Relaxed structures from a DFT study of these cases:
- C on O's site with added H near the interface of amorphous HfO2 on amorphous InGaZn4O7
- C on O's site near the interface of amorphous HfO2 on amorphous InGaZn4O7

They can include metastable forms and reference structures, such as a clean host or a free molecule. Learned potentials proposed many of the starting structures, and made any amorphous part.

A periodic cell (CGa11HHf40In11O156Zn44, charge +7), relaxed in HSE06:
264
Lattice="11 0 0 0 11 0 0 0 26.5684" pbc="T T T"
O 4.491 8.571 0.076
O 0.051 7.104 0.534
O 3.039 6.444 0.564
In 1.547 2.452 0.794
O 6.915 8.955 0.834
O 9.806 9.506 0.772
Zn 7.428 7.061 1.017
Zn 0.288 10.756 0.994
O 6.248 5.524 1.246
Zn 2.854 8.358 1.185
Zn 5.953 1.721 1.341
O 1.434 4.424 1.39
In 8.092 10.526 1.446
O 5.178 10.924 1.521
O 1.869 9.866 1.658
Zn 4.486 5.982 1.844
O 10.93 1.525 2.001
Zn 10.21 8.006 2.076
Zn 3.367 10.941 2.243
O 7.866 1.355 2.305
O 2.667 1.758 2.433
Zn 5.679 9.143 2.354
O 5.441 3.193 2.485
Zn 6.995 4.287 2.545
O 8.967 4.028 2.595
O 8.549 7.194 2.716
O 4.353 7.839 2.692
Ga 9.367 2.272 2.753
Zn 1.603 5.146 3.093
In 3.778 3.142 3.583
O 3.517 5.469 3.636
O 7.037 9.89 3.631
Zn 1.036 1.73 3.68
O 0.231 6.248 3.93
O 10.283 9.063 3.92
In 9.084 5.596 3.994
O 3.934 10.47 4.194
Ga 3.751 7.237 4.275
Zn 8.225 8.553 4.302
Zn 5.756 0.121 4.388
O 1.811 3.44 4.357
O 9.968 1.788 4.535
O 7.126 4.81 4.477
O 2.203 8.228 4.719
Ga 0.385 7.862 4.794
Zn 10.091 10.836 4.789
O 5.066 1.981 4.913
O 1.163 0.239 5.19
Zn 6.471 3.24 5.282
Ga 2.6 9.988 5.272
Zn 0.842 4.607 5.581
O 8.234 7.127 5.613
O 9.88 4.839 5.832
O 4.835 7.183 5.79
Zn 6.59 6.05 5.924
Zn 9.541 2.942 6.141
O 8.922 10.25 6.256
Zn 3.88 5.359 6.549
Zn 4.437 1.441 6.591
O 0.109 7.921 6.644
O 5.889 10.81 6.601
Ga 1.033 1.416 6.669
O 7.717 2.302 6.728
O 5.449 4.43 6.662
Zn 5.288 8.889 6.693
O 2.075 5.668 6.788
Ga 7.708 0.409 6.937
O 0.503 3.121 6.964
O 3.047 9.337 7.024
In 9.405 6.435 7.202
O 2.706 1.023 7.361
Zn 1.985 7.583 7.386
Zn 10.269 9.506 7.558
O 10.69 0.677 7.728
O 7.629 5.412 7.985
Zn 1.044 4.573 8.244
In 6.553 3.563 8.305
O 6.213 8.269 8.316
O 4.999 2.112 8.372
Ga 2.578 10.473 8.486
O 7.548 0.192 8.805
Zn 5.611 0.344 8.774
O 10.629 5.774 8.787
O 9.158 8.108 8.864
O 0.885 9.724 9.023
O 3.035 7.308 9.117
Zn 3.268 2.391 9.321
Ga 0.289 0.667 9.423
Zn 4.614 8.348 9.449
O 4.165 10.273 9.525
O 2.352 4.072 9.579
In 6.87 6.324 9.639
In 7.569 9.252 9.676
O 2.042 0.894 9.906
O 5.39 4.854 9.886
H 1.511 7.371 10.005
O 10.757 2.992 10.135
Ga 9.998 6.859 10.139
In 3.497 5.618 10.198
O 7.235 2.94 10.295
Zn 8.149 1.212 10.665
O 10.154 0.223 10.766
O 0.878 7.34 10.761
O 6.043 7.835 10.817
C 0.173 3.718 10.941
O 8.569 5.809 10.956
In 0.206 9.396 11.072
O 4.053 2.075 11.18
Zn 5.564 3.345 11.33
O 7.463 10.526 11.361
O 9.53 8.19 11.502
In 3.576 10.995 11.492
Zn 8.344 3.956 11.642
O 0.497 4.456 11.765
O 3.725 6.569 12.076
O 1.933 9.796 12.148
O 8.835 2.198 12.391
Zn 2.647 2.437 12.433
Zn 2.266 7.824 12.368
O 4.934 9.781 12.473
Ga 5.215 7.887 12.567
Zn 8.574 9.457 12.571
Zn 10.228 0.94 12.723
Zn 8.456 6.683 12.766
Zn 6.398 0.02 13.038
O 0.948 1.722 13.005
O 5.118 4.091 13.076
O 6.618 7.048 13.475
O 8.115 4.499 13.598
O 10.098 10.159 13.647
O 3.674 0.848 13.652
Zn 3.588 5.197 13.67
O 6.502 1.808 13.851
Zn 1.644 10.962 13.913
O 1.472 7.454 13.987
O 2.713 3.382 14.095
O 7.376 9.629 14.06
Ga 8.2 2.641 14.2
Zn 6.31 5.156 14.201
O 4.385 8.041 14.321
O 9.5 6.999 14.357
Hf 4.711 2.452 14.639
Zn 10.911 8.404 14.563
Zn 4.22 10.177 14.614
Hf 0.795 2.682 14.925
O 10.748 4.446 14.881
Zn 0.965 5.848 14.992
O 9.687 1.923 15.126
O 2.344 9.723 15.258
O 2.914 5.737 15.405
Hf 9.072 5.428 15.519
Hf 6.315 8.04 15.48
Hf 8.77 10.183 15.461
O 1.063 0.875 15.605
O 5.024 4.189 15.802
Hf 2.85 7.805 15.805
O 7.067 6.045 15.89
O 5.503 9.893 16.01
O 7.99 3.626 16.075
O 7.69 0.648 16.24
O 4.882 1.534 16.332
O 10.528 9.429 16.268
O 0.913 7.232 16.411
O 7.961 8.678 16.367
O 1.722 3.351 16.641
O 4.811 7.369 16.802
Hf 3.289 4.58 17.1
Hf 1.342 10.487 17.077
Hf 8.869 2.038 17.307
Hf 5.95 0.297 17.436
Hf 6.581 4.632 17.414
O 9.656 5.982 17.356
O 2.665 8.912 17.594
Hf 10.515 7.801 17.752
O 10.456 0.83 17.92
O 2.231 0.884 18.088
O 10.217 3.397 18.15
O 2.944 6.185 18.242
Hf 1.013 2.367 18.445
O 4.875 4.207 18.35
O 7.643 3.236 18.516
Hf 4.146 7.966 18.591
O 7.817 0.623 18.681
O 0.32 9.543 18.726
O 5.046 9.903 18.711
O 7.45 5.853 18.759
O 8.891 8.669 18.807
O 2.397 3.814 19.059
O 5.341 1.551 19.166
Hf 9.152 4.831 19.281
O 0.578 7.102 19.373
Hf 9.526 10.567 19.531
O 5.696 7.487 19.821
Hf 4.27 3.2 20.051
Hf 1.884 5.628 20.069
Hf 7.736 7.757 20.191
O 0.849 1.983 20.42
Hf 7.311 1.995 20.425
O 3.004 7.577 20.437
Hf 1.221 8.819 20.439
O 2.579 10.312 20.402
Hf 4.54 10.96 20.371
O 10.976 4.683 20.549
O 9.202 1.24 20.673
O 9.061 6.416 20.742
O 8.626 3.699 20.831
O 5.96 3.479 21.015
O 3.522 1.614 21.101
O 3.583 4.915 21.099
O 8.527 9.547 21.133
O 0.016 10.385 21.05
O 6.345 0.397 21.251
Hf 10.315 2.727 21.523
Hf 4.838 7.441 21.701
Hf 1.765 0.673 21.771
O 4.787 9.497 21.807
O 0.01 7.98 22.043
O 6.843 8.046 22.106
O 1.464 5.961 22.193
Hf 10.24 5.887 22.357
O 5.826 5.915 22.604
O 7.597 2.3 22.655
Hf 6.601 10.072 22.749
O 10.997 1.192 22.847
O 1.82 9.652 22.842
Hf 9.938 9.833 22.791
O 1.802 3.256 22.88
Hf 6.652 4.079 22.9
O 10.388 3.958 23.136
Hf 3.038 4.678 23.076
O 8.354 5.509 23.296
O 3.593 7.249 23.275
Hf 1.562 7.671 23.468
O 8.353 10.843 23.524
O 4.703 3.501 23.57
O 2.496 0.973 23.683
O 8.909 8.264 23.747
Hf 7.206 7.065 24.042
O 5.775 0.493 24.154
Hf 0.634 2.458 24.444
O 6.038 8.816 24.446
O 0.008 6.664 24.45
Hf 7.81 1.509 24.596
O 10.95 9.574 24.6
Hf 4.147 1.887 24.788
O 2.5 5.694 24.773
O 7.332 3.614 24.883
Zn 9.256 4.127 24.866
Hf 1.956 10.421 24.87
O 9.629 2.057 24.974
O 5.69 6.087 25.19
O 2.263 8.422 25.243
Hf 4.02 7.14 25.369
O 2.487 2.869 25.538
Hf 9.938 8.066 25.584
O 3.728 0.016 25.716
O 0.074 4.057 25.707
O 8.294 6.949 25.841
O 0.92 0.823 25.975
Hf 5.598 10.154 26.006
Zn 6.016 4.381 26.171
O 7.281 0.405 26.274
O 5.266 2.564 26.264
Hf 1.166 5.614 26.34

A periodic cell (CGa11HHf40In11O156Zn44, charge +5), relaxed in HSE06:
264
Lattice="11 0 0 0 11 0 0 0 26.5684" pbc="T T T"
O 4.387 8.551 0.13
O 2.979 6.415 0.545
O 0.001 7.086 0.504
O 9.738 9.458 0.815
In 1.535 2.399 0.894
O 6.784 8.937 0.902
Zn 7.335 7.046 1.044
Zn 0.215 10.72 1.022
O 6.155 5.493 1.313
Zn 2.779 8.307 1.264
O 1.335 4.398 1.374
Zn 5.861 1.696 1.461
In 8.019 10.46 1.502
O 5.088 10.891 1.624
O 1.781 9.821 1.708
Zn 4.373 5.946 1.878
O 10.87 1.492 2.012
Zn 10.198 7.88 2.12
O 7.786 1.311 2.309
Zn 3.267 10.869 2.377
O 2.62 1.701 2.527
Zn 5.587 9.074 2.465
O 8.858 3.979 2.589
Zn 6.881 4.24 2.637
O 5.375 3.101 2.677
O 8.459 7.149 2.707
O 4.231 7.788 2.739
Ga 9.289 2.227 2.755
Zn 1.496 5.129 3.093
O 3.434 5.4 3.604
O 6.994 9.841 3.647
Zn 0.94 1.657 3.744
O 0.1 6.359 3.697
In 3.69 3.104 3.753
O 10.224 9.039 3.939
In 8.995 5.549 3.979
O 1.671 3.424 4.276
Zn 8.205 8.495 4.293
O 3.872 10.382 4.28
Zn 5.689 0.096 4.427
Ga 3.73 7.109 4.364
O 9.884 1.702 4.51
O 7.073 4.667 4.585
Ga 0.345 7.821 4.786
O 2.178 8.12 4.797
Zn 10.05 10.772 4.859
O 4.92 1.907 5.115
O 1.153 0.176 5.234
Zn 6.332 3.154 5.429
Ga 2.565 9.875 5.392
Zn 0.848 4.495 5.622
O 8.123 7.051 5.597
O 9.894 4.771 5.726
O 4.99 7.254 5.679
Zn 6.433 5.906 5.97
Zn 9.493 2.874 6.101
O 8.932 10.167 6.334
O 5.999 10.69 6.442
Zn 5.849 8.761 6.453
O 0.031 7.803 6.62
O 2.014 5.563 6.726
Zn 4.574 1.134 6.849
Ga 1.075 1.255 6.773
O 7.715 2.212 6.81
O 0.417 2.93 6.867
O 5.344 4.352 6.881
Ga 7.691 0.318 6.999
In 9.375 6.34 7.115
O 2.675 9.269 7.178
Zn 1.977 7.404 7.348
O 2.739 0.959 7.544
Zn 3.714 5.077 7.518
Zn 10.335 9.391 7.633
O 10.818 0.415 7.833
O 7.652 5.241 7.958
Zn 1.01 4.299 8.213
O 6.362 8.135 8.209
In 6.54 3.435 8.402
O 5.167 1.831 8.611
O 10.579 5.496 8.639
Ga 2.475 10.367 8.685
O 7.602 0.004 8.841
O 3.408 6.857 8.849
O 9.268 7.912 8.826
O 2.748 4.072 9.036
Zn 4.625 8.301 9.158
Zn 3.277 2.251 9.344
O 0.763 9.591 9.365
In 6.742 6.251 9.465
Ga 0.211 0.587 9.6
O 4.08 10.11 9.649
Zn 5.678 0.297 9.673
O 0.182 2.717 9.722
In 7.73 9.094 9.673
Ga 10.003 6.565 9.973
O 2.002 0.765 10.053
O 5.366 4.799 10.073
Zn 8.123 1.171 10.417
O 7.31 2.915 10.435
In 3.34 5.543 10.499
C 10.892 3.508 10.628
H 0.348 4.498 10.618
O 6.227 7.886 10.644
O 9.91 0.392 10.866
O 8.437 5.952 10.863
O 0.256 6.958 11.239
O 3.93 2.079 11.267
In 0.127 9.027 11.298
O 6.795 10.942 11.31
Zn 5.509 3.27 11.456
O 8.979 8.809 11.455
O 10.121 3.26 11.603
Zn 8.289 4.155 11.605
In 3.33 0.021 11.678
O 2.157 4.722 12.054
O 3.873 6.779 12.191
Ga 5.374 7.833 12.241
O 1.728 9.805 12.341
Zn 2.497 2.823 12.414
O 4.577 9.454 12.423
Zn 10.331 1.424 12.465
Zn 8.426 7.184 12.488
Zn 8.29 10.272 12.502
Zn 0.738 5.904 12.963
O 5.013 4.107 13.179
Zn 2.995 8.413 13.247
Zn 5.828 10.962 13.198
O 0.997 1.657 13.295
O 6.607 7.097 13.399
O 8.1 4.073 13.513
O 8.898 0.859 13.58
Zn 3.434 5.289 13.597
O 3.973 0.645 13.68
O 6.362 1.871 13.764
O 9.729 6.598 13.755
Zn 6.417 5.072 13.975
O 10.281 9.763 13.958
Zn 1.036 10.756 13.96
O 1.602 7.37 14.076
O 7.139 9.718 14.121
O 2.817 3.116 14.334
Ga 8.032 2.295 14.37
O 0.253 4.595 14.437
Zn 10.818 8.018 14.583
Hf 4.684 2.447 14.716
O 4.222 8.46 15.014
Hf 0.914 2.843 15.077
Hf 9.365 5.14 15.136
Hf 8.808 10.294 15.281
Zn 3.902 10.438 15.345
O 3.244 5.786 15.449
Hf 6.579 7.958 15.369
O 9.404 3.067 15.456
O 7.342 5.762 15.54
O 1.978 10.168 15.49
O 8.51 8.276 15.846
O 7.837 1.008 16.089
O 0.096 1.263 16.103
O 5.178 3.907 16.063
Hf 2.523 7.584 16.102
O 4.824 1.038 16.216
O 0.567 8.162 16.436
O 1.971 3.265 16.743
O 6.212 9.573 16.731
O 9.731 5.939 16.907
O 5.627 6.976 16.923
O 9.834 10.086 16.958
Hf 3.386 4.641 17.099
Hf 0.897 10.551 17.171
Hf 9.258 2.084 17.348
Hf 6.612 5.114 17.415
Hf 6.21 0.538 17.544
Hf 9.946 7.894 17.599
O 3.166 8.847 17.571
O 7.937 3.652 17.692
O 2.495 6.262 17.873
O 2.177 0.76 18.036
O 10.554 3.524 18.065
Hf 5 8.502 18.076
O 10.589 0.979 18.533
O 4.948 4.64 18.5
Hf 1.2 2.374 18.552
O 7.948 0.914 18.691
O 7.772 6.169 18.735
O 8.549 8.79 18.822
O 0.234 9.326 18.854
O 5.317 10.312 18.895
O 2.482 3.943 19.131
Hf 9.498 5.037 19.091
O 10.979 6.647 19.061
O 5.482 1.836 19.206
Hf 9.476 10.581 19.599
O 5.663 7.629 19.781
Hf 1.701 5.762 19.924
Hf 4.365 3.493 20.098
O 8.73 3.528 20.288
Hf 7.722 7.736 20.345
Hf 4.482 0.177 20.466
O 0.843 2.146 20.547
O 2.662 7.538 20.538
O 2.539 10.545 20.497
Hf 7.29 2.055 20.581
O 10.958 4.689 20.649
Hf 1.254 9.026 20.568
O 9.053 1.087 20.971
O 8.946 6.335 20.966
O 3.512 1.875 21.073
O 6.046 3.653 21.115
O 0.005 10.536 21.113
O 3.566 5.114 21.156
O 8.633 9.443 21.174
O 6.227 0.534 21.433
Hf 10.186 2.745 21.513
Hf 4.669 7.421 21.594
O 4.657 9.553 21.751
Hf 1.722 0.887 21.874
O 0.009 8.037 22.009
O 6.696 8.162 22.163
O 1.354 5.926 22.266
Hf 10.208 5.903 22.457
O 5.806 6.001 22.529
O 7.664 2.521 22.685
Hf 9.846 9.938 22.796
O 1.708 3.171 22.946
O 1.789 9.68 22.857
Hf 6.333 10.113 22.884
O 10.935 1.2 22.961
O 10.246 3.943 23.127
Hf 6.505 4.18 23.072
Hf 2.875 4.674 23.056
O 3.573 7.316 23.279
Hf 1.528 7.693 23.44
O 8.24 5.489 23.495
O 8.171 10.854 23.513
O 4.578 3.548 23.649
O 2.57 0.949 23.724
O 8.858 8.281 23.75
Hf 7.131 7.147 24.046
O 5.64 0.575 24.247
O 10.952 6.707 24.435
Hf 0.478 2.48 24.545
O 5.89 8.854 24.546
O 10.873 9.621 24.617
Hf 7.721 1.499 24.654
O 2.448 5.712 24.753
Hf 4.039 1.938 24.906
Zn 9.096 4.17 24.89
Hf 1.889 10.425 24.879
O 7.183 3.542 25.007
O 9.513 2.053 25.077
O 5.632 6.05 25.15
O 2.206 8.437 25.237
Hf 3.966 7.154 25.369
O 2.341 2.91 25.602
Hf 9.881 8.095 25.592
O 10.911 4.135 25.671
O 3.618 0.052 25.838
O 8.193 7.054 25.87
O 0.845 0.829 25.999
Hf 5.468 10.171 26.15
O 7.209 0.37 26.307
Zn 5.909 4.379 26.265
Hf 1.108 5.594 26.336
O 5.102 2.589 26.436

A periodic cell (CGa11HHf40In11O156Zn44, charge +4, net moment 1 μB), relaxed in HSE06:
264
Lattice="11 0 0 0 11 0 0 0 26.5684" pbc="T T T"
O 4.394 8.575 0.093
O 2.975 6.443 0.521
O 10.972 7.122 0.507
O 9.711 9.493 0.821
In 1.488 2.472 0.871
O 6.758 8.972 0.913
Zn 0.169 10.776 0.994
Zn 7.319 7.094 1.052
Zn 2.788 8.349 1.239
O 6.14 5.535 1.29
O 1.286 4.463 1.369
Zn 5.854 1.765 1.457
In 7.99 10.501 1.52
O 1.802 9.907 1.553
O 5.101 10.953 1.555
Zn 4.357 5.981 1.871
O 10.839 1.553 1.991
Zn 10.147 7.91 2.133
O 7.771 1.398 2.248
Zn 3.262 10.973 2.249
O 2.58 1.786 2.508
Zn 5.548 9.152 2.478
O 5.328 3.179 2.644
O 8.831 4.061 2.639
Ga 9.264 2.307 2.732
Zn 6.851 4.306 2.656
O 8.412 7.199 2.741
O 4.211 7.83 2.713
Zn 1.438 5.176 3.097
O 3.385 5.456 3.587
O 7.013 9.939 3.601
Zn 0.913 1.742 3.736
In 3.656 3.171 3.75
O 0.065 6.418 3.713
O 10.191 9.096 3.93
In 8.968 5.623 4.055
O 3.899 10.487 4.113
O 1.632 3.498 4.301
Ga 3.649 7.172 4.341
Zn 8.148 8.567 4.341
Zn 5.692 0.158 4.439
O 9.872 1.782 4.478
O 7.003 4.771 4.588
O 2.142 8.258 4.686
Ga 0.338 7.892 4.791
Zn 10.02 10.851 4.763
O 4.873 2.04 5.148
O 1.181 0.22 5.211
Ga 2.641 9.959 5.284
Zn 6.263 3.304 5.522
O 8.117 7.099 5.63
O 4.893 7.351 5.647
Zn 0.815 4.564 5.67
O 9.863 4.848 5.816
Zn 6.362 6.115 5.87
Zn 9.44 2.937 6.088
O 8.906 10.361 6.262
O 5.923 10.771 6.426
O 10.973 7.87 6.587
Zn 5.226 8.92 6.724
Ga 1.068 1.239 6.763
Zn 4.521 1.177 6.846
O 7.668 2.29 6.816
O 1.962 5.616 6.797
O 0.344 2.885 6.857
Ga 7.596 0.383 6.987
O 5.427 4.577 6.989
O 3.235 9.548 7.008
In 9.342 6.476 7.23
Zn 3.7 5.223 7.521
Zn 10.164 9.452 7.525
O 2.71 1.076 7.605
O 0.001 0.255 7.936
Zn 1.486 7.229 7.924
Zn 0.98 4.2 8.223
O 7.879 5.191 8.226
O 6.211 8.132 8.279
In 6.561 3.47 8.461
O 5.178 1.867 8.602
O 10.874 5.798 8.602
Ga 2.49 10.324 8.597
O 7.541 0.032 8.821
O 9.271 8.162 8.758
O 2.726 4.024 9.035
O 3.368 6.805 8.957
O 1.23 8.961 9.041
Zn 3.266 2.206 9.307
Zn 4.546 8.254 9.362
In 6.738 6.25 9.516
Ga 0.142 1.002 9.59
O 10.878 2.896 9.587
Zn 5.659 0.311 9.653
In 7.673 9.102 9.685
O 4.063 10.126 9.717
O 1.882 0.638 10.033
O 5.392 4.75 10.098
Ga 10.171 5.815 10.263
Zn 8.103 1.099 10.454
O 7.247 2.815 10.506
In 3.359 5.409 10.518
C 10.793 3.627 10.7
O 6.23 7.835 10.749
O 9.922 0.372 10.791
In 0.067 8.821 10.784
H 0.744 4.093 11.021
O 8.446 5.813 10.972
O 3.877 1.995 11.22
O 0.282 6.797 11.327
O 6.802 10.79 11.3
O 9.01 8.745 11.437
Zn 5.477 3.168 11.458
In 3.257 10.921 11.65
O 10.027 3.199 11.685
Zn 8.2 4.006 11.733
O 2.183 4.622 12.099
O 1.548 9.672 12.106
O 3.858 6.679 12.183
Ga 5.353 7.753 12.341
Zn 2.485 2.7 12.424
Zn 10.33 1.379 12.45
Zn 8.453 7.137 12.496
O 4.405 9.289 12.55
Zn 8.393 10.159 12.558
Zn 2.701 8.213 12.812
Zn 0.755 5.826 13.047
Zn 5.862 10.893 13.148
O 5.039 4.042 13.164
O 1.004 1.54 13.312
O 6.589 7.024 13.479
O 4.006 0.592 13.596
O 8.912 0.795 13.582
Zn 3.448 5.173 13.613
O 6.385 1.794 13.729
O 8.073 3.999 13.654
O 9.703 6.508 13.809
Zn 0.978 10.57 13.835
O 10.214 9.707 14.037
Zn 6.389 5.002 14.088
O 1.616 7.353 14.098
O 7.133 9.639 14.126
O 2.845 3.038 14.32
Ga 8.051 2.208 14.414
O 0.308 4.582 14.514
Zn 10.774 7.955 14.573
Hf 4.723 2.393 14.691
Hf 0.938 2.776 15.084
Hf 9.388 5.051 15.202
Zn 3.915 10.405 15.234
O 9.551 2.965 15.435
O 3.316 5.8 15.417
Hf 6.635 7.889 15.447
O 1.995 10.101 15.382
Hf 8.772 10.241 15.352
O 4.419 8.491 15.498
O 7.386 5.753 15.591
O 8.575 8.23 15.9
O 5.224 3.886 16.006
O 7.863 1.038 16.078
Hf 2.527 7.584 16.082
O 4.862 0.984 16.165
O 0.248 1.277 16.254
O 0.571 8.142 16.409
O 2.037 3.261 16.717
O 6.418 9.592 16.818
O 9.755 5.914 16.959
O 5.733 6.932 17.034
O 9.906 10.127 16.962
Hf 3.435 4.641 17.07
Hf 1.041 10.454 17.168
Hf 9.339 2.046 17.358
Hf 6.235 0.533 17.54
Hf 6.657 5.094 17.454
O 8.023 3.644 17.626
Hf 9.99 7.886 17.608
O 2.947 8.918 17.635
O 2.573 6.282 17.825
Hf 4.887 8.557 17.921
O 2.262 0.716 18.045
O 10.605 3.515 18.064
Hf 1.25 2.329 18.495
O 4.975 4.575 18.476
O 10.623 0.984 18.609
O 7.979 0.893 18.68
O 7.782 6.119 18.791
O 8.592 8.774 18.814
O 0.246 9.303 18.845
O 5.151 10.346 18.777
O 2.505 3.935 19.1
Hf 9.549 5.029 19.079
O 0.042 6.643 19.064
O 5.516 1.831 19.206
Hf 9.499 10.578 19.591
O 5.624 7.747 19.7
Hf 1.733 5.733 19.94
Hf 4.374 3.464 20.09
O 8.76 3.519 20.264
Hf 7.709 7.739 20.301
Hf 4.49 0.157 20.443
O 0.92 2.143 20.525
O 2.683 7.526 20.535
Hf 1.266 8.999 20.536
O 2.551 10.513 20.5
Hf 7.315 2.055 20.587
O 10.991 4.681 20.634
O 9.079 1.09 20.979
O 8.981 6.373 20.957
O 3.548 1.841 21.089
O 6.059 3.662 21.093
O 3.565 5.093 21.13
O 0.035 10.524 21.105
O 8.65 9.44 21.16
O 6.277 0.474 21.358
Hf 10.251 2.744 21.468
Hf 4.683 7.458 21.54
O 4.654 9.567 21.763
Hf 1.739 0.856 21.866
O 0.033 8.055 22.011
O 6.704 8.175 22.126
O 1.363 5.941 22.246
Hf 10.213 5.918 22.45
O 5.817 6.014 22.467
O 7.612 2.507 22.678
Hf 9.856 9.943 22.776
O 10.951 1.224 22.922
O 1.723 3.221 22.933
O 1.807 9.706 22.891
Hf 6.356 10.122 22.865
Hf 2.899 4.708 23.047
O 10.246 3.948 23.085
Hf 6.504 4.199 23.056
O 3.591 7.322 23.248
Hf 1.548 7.707 23.433
O 8.251 5.502 23.48
O 8.186 10.864 23.498
O 4.587 3.563 23.63
O 8.871 8.285 23.726
O 2.509 0.997 23.751
Hf 7.14 7.162 24.017
O 5.647 0.586 24.213
O 10.958 6.731 24.438
Hf 0.512 2.491 24.509
O 5.91 8.858 24.522
Hf 7.73 1.513 24.636
O 10.858 9.658 24.628
O 2.446 5.748 24.735
Hf 4.039 1.958 24.894
Zn 9.119 4.163 24.859
Hf 1.882 10.44 24.908
O 9.53 2.075 25.032
O 7.201 3.564 24.992
O 5.634 6.049 25.097
O 2.204 8.441 25.233
Hf 3.978 7.171 25.346
O 2.364 2.945 25.601
O 10.939 4.15 25.642
Hf 9.869 8.128 25.591
O 3.635 0.074 25.809
O 8.17 7.102 25.862
O 0.836 0.878 25.989
Hf 5.489 10.192 26.123
O 7.241 0.362 26.267
Zn 5.93 4.407 26.25
Hf 1.096 5.648 26.315
O 5.125 2.612 26.402
